The reaction Ga* + 3 F* + CH4(g) → Ga vacancy + GaF2(CH3)(g) + HF(g) at a top Ga atom (originally bonded to 5 F) on a-GaF3 (1.39 nm² supercell) was studied in r2SCAN+rVV10 (remark: this method missed its lab check on which materials etch; one site of one small amorphous model), where its overall reaction energy per atom removed equals 3.66 eV.

The etch reaction CaF2(s) + 2 HCl(g) → CaCl2(g) + 2 HF(g) of CaF2 bulk in Fm-3m was studied in HSE06-D3(BJ)//r2SCAN+rVV10 (remark: only r2SCAN+rVV10 has a lab check's verdict), where its overall reaction energy per atom removed equals 3.98 eV.

The reaction Cu* + 2 Cl* + NMe3(g) → Cu vacancy + CuCl2(NMe3)(g) at a top Cu atom (originally bonded to 4 Cl) on CuCl2(001) (1.67 nm² supercell) was studied in HSE06-D3(BJ)//r2SCAN+rVV10 (remark: not checked against measurements; a lower magnetic state may exist; its electronic state is in doubt), where its overall reaction energy per atom removed equals 2.18 eV.

Within ωB97M-V//r2SCAN+rVV10, the reaction Al* + 3 F* + 2 NH3(g) → Al vacancy + AlF3(NH3)2(g) at a top Al atom (originally bonded to 3 O and 3 F) on fluorinated α-Al2O3 (0001) surface with an F coverage of 15.3 nm⁻² (1.37 nm² supercell) (remark: not checked against measurements) is found to have an overall reaction energy per atom removed of 1.96 eV.

The reaction Hf* + 4 F* + H(Me2amd)(g) → HfF3(Me2amd)(g) + HF(g) (Me2amd = N,N'-dimethylacetamidinate) at the added Hf atom (originally bonded to 6 F) on HfF4(100) carrying one additional HfF4 formula unit (1.52 nm² supercell) was studied in HSE06-D3(BJ)//r2SCAN+rVV10 (remark: r2SCAN+rVV10 missed its lab check on which materials etch), where its overall reaction energy per atom removed equals 1.83 eV.

The etch reaction ZnO(s) + 2 HCl(g) + 2 NMe3(g) → ZnCl2(NMe3)2(g) + H2O(g) of ZnO bulk in P63mc was studied in ωB97M-V//r2SCAN+rVV10 (remark: only r2SCAN+rVV10 has a lab check's verdict), where its overall reaction energy per atom removed equals -2.16 eV.

The reaction Cu* + 2 H(Me2amd)(g) → Cu(Me2amd)2(g) + H2(g) (Me2amd = N,N'-dimethylacetamidinate) at the added Cu atom (originally bonded to 3 Cu) on Cu(111) carrying one adatom (1.37 nm² supercell) was studied in rev-vdW-DF2//r2SCAN+rVV10 (remark: not checked against measurements), where its overall reaction energy per atom removed equals 1.31 eV.

Within HSE06-D3(BJ)//r2SCAN+rVV10, the reaction Hf* + 4 F* + 2 HBr(g) → Hf vacancy + HfF2Br2(g) + 2 HF(g) at a top Hf atom (originally bonded to 6 F) on amorphous HfOF2 (1.39 nm² cell) (remark: r2SCAN+rVV10 missed its lab check on which materials etch; one site of one small amorphous model) is found to have an overall reaction energy per atom removed of 2.76 eV.

Within r2SCAN+rVV10, the reaction Hf* + 4 F* + HI(g) → Hf vacancy + HfF3I(g) + HF(g) at a top Hf atom (originally bonded to already come out onto the surface, 6.3 Å from its site, and has 6 F) on fluorinated monoclinic HfO2(-111), with 18.3 F per nm² (in a rebuilt form of the surface, 1.31 nm² cell) (remark: this method missed its lab check on which materials etch; the surface has many rebuilt forms, and lower ones may exist; the surface is metastable, as it has a lower form) is found to have an overall reaction energy per atom removed of 3.16 eV.

Within RPBE//r2SCAN+rVV10, the reaction Mg* + 2 F* + Hacac(g) → Mg vacancy + MgF(acac)(g) + HF(g) at a top Mg atom (originally bonded to 5 F) on MgF2(110) (1.58 nm² supercell) (remark: r2SCAN+rVV10 missed its lab check on which materials etch) is found to have an overall reaction energy per atom removed of 3.68 eV.

Within r2SCAN+rVV10, the reaction La* + 3 F* + 2 CH3COOH(g) → La vacancy + LaF(CH3COO)2(g) + 2 HF(g) at a top La atom (originally bonded to 9 F) on LaF3(0001) (1.33 nm² supercell) (remark: this method missed its lab check on which materials etch) is found to have an overall reaction energy per atom removed of 6.00 eV.

Within r2SCAN+rVV10, the reaction Ga* + 3 F* + 2 Sn(acac)2(g) → Ga vacancy + GaF(acac)2(g) + 2 SnF(acac)(g) at a top Ga atom (originally bonded to 3 F and 2 O) on fluorinated β-Ga2O3(010), with 11.6 F per nm² (1.37 nm² cell) (remark: this method missed its lab check on which materials etch; the surface is metastable, as it has a lower form) is found to have an overall reaction energy per atom removed of 3.39 eV.

The reaction In* + 3 F* + Hhfac(g) → In vacancy + InF2(hfac)(g) + HF(g) at a top In atom (originally bonded to 6 F) on InF3(01-12) (1.17 nm² supercell) was studied in RPBE//r2SCAN+rVV10 (remark: r2SCAN+rVV10 missed its lab check on which materials etch), where its overall reaction energy per atom removed equals 2.85 eV.

Within ωB97M-V//r2SCAN+rVV10, the etch reaction NiCl2(s) + 2 N2H4(g) → NiCl2(N2H4)2(g) of bulk NiCl2 in R-3m (remark: only r2SCAN+rVV10 has a lab check's verdict; another spin state is close in energy) is found to have an overall reaction energy per atom removed of 0.09 eV.

Within RPBE//r2SCAN+rVV10, the reaction Al* + 3 F* + 2 PMe3(g) → Al vacancy + AlF3(PMe3)2(g) at a top Al atom (originally bonded to 5 F) on α-AlF3(01-12) at the pentacoordinated surface site (1.92 nm² supercell) (remark: not checked against measurements) is found to have an overall reaction energy per atom removed of 1.63 eV.

The reaction Ti* + 4 Hacac(g) → Ti vacancy holding 4 H + Ti(acac)4(g) at a top Ti atom (originally bonded to 5 O) on bare rutile TiO2(110) (1.15 nm² cell) was studied in RPBE//r2SCAN+rVV10 (remark: r2SCAN+rVV10 missed its lab check on which materials etch; sensitive to the slab's thickness), where its overall reaction energy per atom removed equals 0.89 eV.

The reaction Hf* + 4 F* + 3 C2H6(g) → Hf vacancy + HfF(C2H5)3(g) + 3 HF(g) at a top Hf atom (originally bonded to 6 F) on HfF4(100) (1.52 nm² supercell) was studied in HSE06-D3(BJ)//r2SCAN+rVV10 (remark: r2SCAN+rVV10 missed its lab check on which materials etch), where its overall reaction energy per atom removed equals 10.36 eV.

The reaction Zr* + 4 F* + Hhfac(g) → ZrF3(hfac)(g) + HF(g) at the added Zr atom (originally bonded to 6 F) on β-ZrF4(100) slab with one ZrF4 unit added (1.54 nm² supercell) was studied in r2SCAN+rVV10 (remark: this method missed its lab check on which materials etch), where its overall reaction energy per atom removed equals 1.95 eV.

The reaction Sc* + 3 F* + 2 Sn(acac)2(g) → Sc vacancy + ScF(acac)2(g) + 2 SnF(acac)(g) at a top Sc atom (originally bonded to 5 F) on five-coordinate site of ScF3(100) (1.62 nm² supercell) was studied in RPBE//r2SCAN+rVV10 (remark: r2SCAN+rVV10 missed its lab check on which materials etch; the vacancy's form may be peculiar to r2SCAN+rVV10), where its overall reaction energy per atom removed equals 2.84 eV.

Within HSE06-D3(BJ)//r2SCAN+rVV10, the reaction Ni* + 2 F* + Al(CH3)3(g) → Ni vacancy + NiF(CH3)(g) + AlF(CH3)2(g) at a top Ni atom (originally bonded to 5 F) on NiF2(110) (1.20 nm² supercell) (remark: r2SCAN+rVV10 missed its lab check on which materials etch) is found to have an overall reaction energy per atom removed of 4.33 eV.

Within ωB97M-V//r2SCAN+rVV10, the reaction Y* + 3 F* + 3 HCl(g) → Y vacancy + YCl3(g) + 3 HF(g) at a top Y atom (originally bonded to 3 O and 3 F) on Y2O3(111) (bixbyite, Ia-3, fluorinated surface, 3.1 F/nm²) (1.94 nm² supercell) (remark: r2SCAN+rVV10 missed its lab check on which materials etch) is found to have an overall reaction energy per atom removed of 9.13 eV.

Within RPBE//r2SCAN+rVV10, the etch reaction MgO(s) + 2 Hacnac(g) → Mg(acnac)2(g) + H2O(g) (acnac = 4-iminopent-2-en-2-olate) of MgO bulk in Fm-3m (remark: only r2SCAN+rVV10 has a lab check's verdict) is found to have an overall reaction energy per atom removed of 0.34 eV.

Within rev-vdW-DF2//r2SCAN+rVV10, the etch reaction SnF4(s) + 2 CH4(g) → SnF2(CH3)2(g) + 2 HF(g) of SnF4 bulk in I4/mmm (remark: only r2SCAN+rVV10 has a lab check's verdict) is found to have an overall reaction energy per atom removed of 2.37 eV.

Within HSE06-D3(BJ)//r2SCAN+rVV10, the reaction Hf* + 4 F* + 2 C2H6(g) → Hf vacancy + HfF2(C2H5)2(g) + 2 HF(g) at a top Hf atom (originally bonded to already come out onto the surface, 6.3 Å from its site, and has 6 F) on fluorinated monoclinic HfO2(-111), with 18.3 F per nm² (in a rebuilt form of the surface, 1.31 nm² cell) (remark: r2SCAN+rVV10 missed its lab check on which materials etch; the surface has many rebuilt forms, and lower ones may exist; the surface is metastable, as it has a lower form) is found to have an overall reaction energy per atom removed of 7.26 eV.